hydroxylated (101) face of α-cristobalite SiO₂ with 4.9 OH nm⁻² present as single silanols, band of the rock of CH3 bonded to N (the 3rd highest in wavenumber of 3 such; 3 modes per cell) at the reacting site after the step O-Mo(NMe2)3* → O-MoH(NMe2)2* + MeN=CH2 (earlier: Mo(NMe2)4 binds at O-H and loses NMe2 as HNMe2), 1.6 nm² supercell
functional: rev-vdW-DF2
remark: such values missed their lab check in r2SCAN+rVV10; the product may have lower forms
ω_harm (intensity-weighted mean): 1032 cm-1